A slab model of the (100) surface of titanium nickel silicide TiNiSi2 (thickness: approx. 8 Å, indexing: ordered cell, substitution: Hf for outermost Ti) was studied in GGA-PBE, where its density of states within about 0.2 eV of the Fermi energy equals 0.373 states/eV per atom.

A sheet of SnGeSb4Te4Se4 was studied in GGA-PBEsol, where its E_vac − E_CBM equals 4.74 eV.

Hafnium-site zirconium (Zr_Hf) in hafnium niobium nitride HfNbN2 (space group P3m1) (1 of 9 replaced) was studied in GGA-PBEsol, where its density of states within about 0.4 eV of the Fermi energy equals 0.351 states/eV per atom.

A (1 1 0)-oriented surface of Si2CGe (space group Pmn2_1) (9.2 Å thick film) was studied in rSCAN (remark: doubtful: it includes the strain energy of another functional's geometry), where its surface energy per unit area equals 1.56 J/m2.

Within GGA-PBE, a (1 1 1)-oriented surface of L12 NiFe3 (space group Pm-3m) (6.0 Å thick film) (remark: doubtful: it includes the strain energy of another functional's geometry) is found to have a surface energy per unit area of 2.10 J/m2.

In2NAs (space group R3m) was studied in vdW-DF-cx, where its density of states within about 0.4 eV of the Fermi energy equals 0.191 states/eV per atom.

Within PBE+D3(BJ), an isolated sheet of ordered MoSSe0.5Te0.5 (space group Cm) (N = 2 layers) (remark: doubtful) is found to have an electron band mass of 1.13 m₀.

Within GGA-PBEsol, the lithium silver chloride LiAgCl2 (space group Pmmn) is found to have a static k value of 18.8.